formula; case; theory; remark; result
OH-terminated amorphous SiO2 (4.1 OH nm⁻²); "MoCl5 adsorbed on a full inhibitor layer of acetic acid (bound by AcOH + OH* → C2H3O2* + H2O; 3.4 per nm²), less one molecule per cell,, cell footprint 1.45 nm², gas pressure set to 10 Pa"; transition-state theory on optB88-vdW//r²SCAN+rVV10; "not checked against measurements; one patch of a glass that a learned potential made; the slab has a lower form; with estimated vibrations"; log10(equilibrium coverage) of the molecularly adsorbed species at 400 °C, as a fraction of sites and with reactions neglected -5.1
clean (110) facet of W; "MoCl5 adsorbed on a full inhibitor layer of HCOOH (bound by HCOOH → CHO2* + ½ H2; 7.4 per nm²), cell footprint 1.48 nm², gas pressure set to 10 Pa"; transition-state theory on rev-vdW-DF2//r²SCAN+rVV10; "not checked against measurements; with estimated vibrations"; log10(equilibrium coverage) of the molecularly adsorbed species at 400 °C, as a fraction of sites and with reactions neglected -2.1
amorphous Si3N4 with 4.3 NH2 and 4.3 NH per 100 Å² of surface; "RuO4 adsorbed on a full inhibitor layer of octylphosphonic acid (bound by OctPO3H2 + NH2* → PC8H18O3* + NH3; 4.3 per nm²), cell footprint 1.16 nm², gas pressure set to 10 Pa"; transition-state theory on HSE06-D3(BJ)//r²SCAN+rVV10; "not checked against measurements; one patch of a glass that a learned potential made; the slab has a lower form; with estimated vibrations"; log10(equilibrium coverage) of the molecularly adsorbed species at 250 °C, as a fraction of sites and with reactions neglected -8.5
clean (111) facet of Pt; "HfCl4 adsorbed on a full inhibitor layer of butanethiol (bound by BuSH → C4H9S* + ½ H2; 5.4 per nm²), cell footprint 1.67 nm², gas pressure set to 10 Pa"; transition-state theory on rev-vdW-DF2//r²SCAN+rVV10; "not checked against measurements; with estimated vibrations"; log10(equilibrium coverage) of the molecularly adsorbed species at 250 °C, as a fraction of sites and with reactions neglected -10.4
clean (110) facet of Mo; "tetrakis(dimethylamido)molybdenum adsorbed on a full inhibitor layer of (dimethylamino)trimethylsilane (bound by SiMe3(NMe2) → SiC5H14N* + ½ H2; 2.0 per nm²), less one molecule per cell,, cell footprint 1.54 nm², gas pressure set to 10 Pa"; transition-state theory on rev-vdW-DF2//r²SCAN+rVV10; "not checked against measurements; with estimated vibrations"; log10(equilibrium coverage) of the molecularly adsorbed species at 250 °C, as a fraction of sites and with reactions neglected 0.0
OH-terminated amorphous TiO2 (4.1 OH nm⁻²); "tricarbonyl(trimethylenemethane)ruthenium adsorbed on a full inhibitor layer of acetylacetone (enol) (bound by Hacac + OH* → C5H7O2* + H2O; 2.0 per nm²), less one molecule per cell,, cell footprint 1.46 nm², gas pressure set to 10 Pa"; transition-state theory on rev-vdW-DF2//r²SCAN+rVV10; "not checked against measurements; one patch of a glass that a learned potential made; with estimated vibrations"; log10(equilibrium coverage) of the molecularly adsorbed species at 250 °C, as a fraction of sites and with reactions neglected -8.5
clean (0001) facet of Ru; "(cyclopentadienyl)tris(dimethylamido)hafnium adsorbed on a full inhibitor layer of 2,2,6,6-tetramethyl-3,5-heptanedione (enol) (bound by Hthd → C11H19O2* + ½ H2; 1.9 per nm²), less one molecule per cell,, cell footprint 1.57 nm², gas pressure set to 10 Pa"; transition-state theory on optB88-vdW//r²SCAN+rVV10; "not checked against measurements; with estimated vibrations"; log10(equilibrium coverage) of the molecularly adsorbed species at 250 °C, as a fraction of sites and with reactions neglected 0.0
clean (111) facet of Cu; "tetrakis(dimethylamido)hafnium adsorbed on a full inhibitor layer of pyridine (bound by pyridine → C5H4N* + ½ H2; 4.7 per nm²), less one molecule per cell,, cell footprint 1.48 nm², gas pressure set to 10 Pa"; transition-state theory on rev-vdW-DF2//r²SCAN+rVV10; "not checked against measurements; with estimated vibrations"; log10(equilibrium coverage) of the molecularly adsorbed species at 250 °C, as a fraction of sites and with reactions neglected -8.6
amorphous HfO2 with 6.7 OH per nm²; "tricarbonyl(trimethylenemethane)ruthenium adsorbed on a full inhibitor layer of acetylacetone (enol) (bound by Hacac + OH* → C5H7O2* + H2O; 3.3 per nm²), less one molecule per cell,, 1.19 nm² cell, gas at 10 Pa"; transition-state theory on r²SCAN+rVV10; "not checked against measurements; one patch of a glass that a learned potential made; with estimated vibrations"; log10(equilibrium coverage) of the molecularly adsorbed species at 250 °C, as a fraction of sites and with reactions neglected -9.5
TiN(111) covered by a complete O layer continuing the N sublattice, with H on one third of the O atoms; tricarbonyl(cycloheptatriene)molybdenum adsorbed, cell footprint 0.93 nm², gas pressure set to 10 Pa; transition-state theory on rev-vdW-DF2//r²SCAN+rVV10; not checked against measurements; log10(equilibrium coverage) of the molecularly adsorbed species at 250 °C, as a fraction of sites and with reactions neglected -7.2
OH-terminated amorphous Al2O3 (7.2 OH nm⁻²); "tricarbonyl(trimethylenemethane)ruthenium adsorbed on a full inhibitor layer of butylphosphonic acid (bound by BuPO3H2 + OH* → PC4H10O3* + H2O; 5.4 per nm²), less one molecule per cell,, cell footprint 1.11 nm², gas pressure set to 10 Pa"; transition-state theory on r²SCAN+rVV10; "not checked against measurements; one patch of a glass that a learned potential made; the reference layer relaxed to a lower form; the slab has a lower form; with estimated vibrations"; log10(equilibrium coverage) of the molecularly adsorbed species at 250 °C, as a fraction of sites and with reactions neglected -8.7
OH-terminated amorphous Ta2O5 (4.7 OH nm⁻²); "H2O adsorbed on a full inhibitor layer of butylphosphonic acid (bound by BuPO3H2 + OH* → PC4H10O3* + H2O; 4.7 per nm²), cell footprint 1.27 nm², gas pressure set to 10 Pa"; transition-state theory on r²SCAN+rVV10; "this method missed its lab check on layers' densities and losses; one patch of a glass that a learned potential made; the reference surface relaxed to a lower form; the slab has a lower form"; log10(equilibrium coverage) of the molecularly adsorbed species at 250 °C, as a fraction of sites and with reactions neglected -6.0